Simulation summary

## gas-phase silylation reaction Al(CH3)2Cl + SiH2Cl2 → Al(SiHCl2)(CH3)2 + HCl
ωB97X-D3(BJ) results
r_Al–Si (new bond in product 1): 2.44 Å
Mayer bond order between the newly bonded Al and Si atoms in the first product: 0.80
Al Hirshfeld charge (first product): 0.51 e
H-Cl distance (new bond, second product): 1.28 Å
Mayer bond order (MBO) of the newly formed H–Cl bond in the second product: 0.99

## gas-phase silylation reaction AlF3 + SiH2Cl2 → Al(SiHCl2)F2 + HF
ωB97X-D3(BJ) results
r_Al–Si (new bond in product 1): 2.42 Å
Mayer bond order between the newly bonded Al and Si atoms in the first product: 0.89
Al Hirshfeld charge (first product): 0.64 e
H-F distance (new bond, second product): 0.93 Å
Mayer bond order (MBO) of the newly formed H–F bond in the second product: 0.97

## gas-phase silylation reaction AlH(CH3)2 + Si2Cl6 → Al(SiCl3)(CH3)2 + SiHCl3
ωB97X-D3(BJ) results
r_Al–Si (new bond in product 1): 2.44 Å
Mayer bond order between the newly bonded Al and Si atoms in the first product: 0.79
Al Hirshfeld charge (first product): 0.52 e
Si-H distance (new bond, second product): 1.47 Å
Mayer bond order (MBO) of the newly formed Si–H bond in the second product: 0.94
Hirshfeld charge on Si in the second product: 0.35 e

## gas-phase silylation reaction AlH(CH3)2 + SiHCl3 → AlH(SiCl3)(CH3) + CH4
ωB97X-D3(BJ) results
r_Al–Si (new bond in product 1): 2.44 Å
Mayer bond order between the newly bonded Al and Si atoms in the first product: 0.82
Al Hirshfeld charge (first product): 0.49 e
H-C distance (new bond, second product): 1.10 Å
Mayer bond order (MBO) of the newly formed H–C bond in the second product: 1.00

## gas-phase silylation reaction Al(CH3)2Cl + SiHCl3 → Al(SiCl3)(CH3)Cl + CH4
ωB97X-D3(BJ) results
r_Al–Si (new bond in product 1): 2.43 Å
Mayer bond order between the newly bonded Al and Si atoms in the first product: 0.83
Al Hirshfeld charge (first product): 0.49 e
H-C distance (new bond, second product): 1.10 Å
Mayer bond order (MBO) of the newly formed H–C bond in the second product: 1.00